We ran RPBE//rev-vdW-DF2 on the dissociation of adsorbed Mo(cyclo[CCHCHCHCHCH]) into adsorbed Mo and adsorbed cyclo[CCHCHCHCHCH] on Mo(321) precovered with 7.2 C per square nanometre (surface cell area 1.11 nm²) (remark: the surface itself rearranges; the layer rearranges into a higher form than its reference, and a lower one may exist; the barrier may be far too high, as the path may not begin at the reactant's lowest pose) and found that its forward activation barrier from the adsorbed reactant is 1.37 eV. We ran RPBE//rev-vdW-DF2 on the reaction IrF6* → IrF5* + F* on Ir(211) precovered with 7.3 NH per nm² (1.09 nm² cell) (remark: includes a transfer of charge that depends on the cell, and is probably overstated; the layer rearranges into a higher form than its reference, and a lower one may exist) and found that its forward activation barrier from the adsorbed reactant is 1.53 eV. When the bond scission of adsorbed RuH(PF₃)₄ that gives Ru(PF₃)₄* and H* on ruthenium (0001) is calculated with RPBE//rev-vdW-DF2 (remark: a bond is so stretched that an adsorbate may be little more than its pieces), the forward activation barrier from the adsorbed reactant is 0.16 eV. When the reaction HCO* → CO* + H* on Rh(100) is calculated with rev-vdW-DF2 (remark: this method missed its lab check), the forward activation barrier from the adsorbed reactant is 0.51 eV. When the reaction ScCp3* → ScCp2* + (Cp)* on Al/Sc-terminated Al3Sc(111) precovered with 6.9 CH3 per nm² (surface cell area 2.03 nm²) is calculated with rev-vdW-DF2 (remark: this method missed its lab check on clean surfaces' barriers; the surface itself rearranges; the layer rearranges into a higher form than its reference, and a lower one may exist; only an estimate, as no saddle converged), the forward activation barrier from the adsorbed reactant is 0.74 eV. We ran rev-vdW-DF2 on the reaction SiH3CH3* → SiH2CH3* + H* on Si-terminated tetragonal MoSi2(112) precovered with 16.9 F per nm² (1.24 nm² cell) (remark: this method missed its lab check on clean surfaces' barriers; the surface itself rearranges; the layer has a lower arrangement that the search missed; the layer rearranges into a higher form than its reference, and a lower one may exist; may include a further rebuilding of the surface; only an estimate, as no saddle converged) and found that its forward activation barrier from the adsorbed reactant is 1.50 eV. When the reaction Si3H8* → SiH3SiHSiH3* + H* on Si-terminated TaSi2(10-12) precovered with 7.9 CH3 per nm² (1.53 nm² cell) is calculated with rev-vdW-DF2 (remark: this method missed its lab check on clean surfaces' barriers; the surface itself rearranges; the layer rearranges into a lower form than its reference; an adsorbed state may be short-lived; it may split as it lands; the layer has a lower arrangement that the search missed; the saddle has no imaginary mode on a rigid slab; counts from the reactant's rearranged layer; the top may be too high, as its layer is in a higher form than the reactant's; the saddle is mainly another motion than the bond's breaking; further bonds break past the saddle), the forward activation barrier from the adsorbed reactant is 1.60 eV. When the dissociation of adsorbed SiI₃CH₂CHCH₂ into adsorbed SiI₂CH₂CHCH₂ and I on the Co/Si-terminated CoSi₂(110) surface is calculated with RPBE//rev-vdW-DF2, the forward activation barrier from the adsorbed reactant is 0.65 eV and the apparent activation barrier, referenced to the gas-phase reactant is 0.66 eV. When the reaction Ni(acac)2* → Ni(acac)* + acac* on Ni/Si-terminated NiSi(111) precovered with 3.9 CH3 per nm² (1.54 nm² cell, acac: acetylacetonate) is calculated with r2SCAN+rVV10//rev-vdW-DF2 (remark: the same calculation in rev-vdW-DF2 missed its lab check on clean surfaces' barriers; the path may rise further; a lower path may have been missed; only an estimate, as no saddle converged; DFT didn't follow the whole path), the forward activation barrier from the adsorbed reactant is 0.09 eV. We ran optB88-vdW//rev-vdW-DF2 on the reaction SiBrCl₃* → SiCl₃* + Br* on Si-terminated ZrSi₂(021) (axes c < a < b) (remark: the same calculation in rev-vdW-DF2 missed its lab check; DFT didn't follow the whole path) and found that its forward activation barrier from the adsorbed reactant is 0.25 eV and its apparent activation barrier, referenced to the gas-phase reactant is -0.26 eV. When the reaction Pt(Cp)* → Pt(cyclo[CCHCHCHCH])* + H* on Pt(111) is calculated with rev-vdW-DF2 (remark: this method missed its lab check; the barrier may be too low, as DFT didn't follow the whole path), the forward activation barrier from the adsorbed reactant is 0.63 eV. When the reaction MoO2Br2* → MoOBr2* + O* on Si-terminated Mo3Si(110) precovered with 7.4 Cl per nm² (1.35 nm² cell) is calculated with rev-vdW-DF2 (remark: this method missed its lab check on clean surfaces' barriers; the layer rearranges into a higher form than its reference, and a lower one may exist; the saddle has no imaginary mode on a rigid slab), the forward activation barrier from the adsorbed reactant is 0.60 eV.